Computed values

Crystal & Case & Theory & Remark & +4/+1 CTL referenced to the VBM of amorphous InGaZnO4 [eV] \\
\hline
(C_O + H) near the a-SiO2/a-InGaZnO4 interface (model 2) & depth in a-SiO2 = 1.7 Å, relative to interface 1 & r²SCAN & one site in one model; the passivant doesn't stay bonded at the defect; includes a wider rearrangement of the stack; an unsure charge correction; the same calculation in HSE06 missed its lab check & 0.63 \\